Calculated properties

InSb, tantalum interstitial (Ta_i) | r2SCAN+rVV10 | shortest Ta–In separation, defect charge +2: 3.01 Å